Computed values

* Nb2Mn4GeSi in P4/mmm: BEEF-vdW calculated band-gap energy 0.0 eV
* TlNiAlF6 in P312: DD-RSH-CAM calculated band-gap energy 8.7 eV
* orthorhombic Si4CSn3 in Pmm2, under biaxial strain of -1% in the (001) plane: DFT-r2SCAN calculated band-gap energy 0.0 eV
* Cs4TlSb3 in Pmm2: DFT-HSE06 calculated band-gap energy 0.0 eV
* hexagonal LaIn2 in P6/mmm: SCAN+rVV10 calculated band-gap energy 0.0 eV
* monoclinic ordered CuGa0.5Al0.5SSe in C2: DD-RSH-CAM calculated band-gap energy 2.6 eV
* hexagonal BaAgSb in P-6m2: DFT-HSE06 calculated band-gap energy 0.6 eV
* tetragonal FeCoIn in I4mm: HISS calculated band-gap energy 0.0 eV